Simulation summary

Crystal, Method, Remark, Hopping rate per path in the easiest direction at 25 °C [s⁻¹], Hopping rate per path in the easiest direction at 100 °C [s⁻¹], Hopping rate per path in the easiest direction at 250 °C [s⁻¹], Hopping rate per path in the easiest direction at 400 °C [s⁻¹]
a single Cu adatom on Cu(111) with Cr in a quarter of its top layer, transition-state theory on PBEsol, not checked against measurements; the added element's arrangement is assumed, 4e+07, 3.6e+08, 4.4e+09, 1.8e+10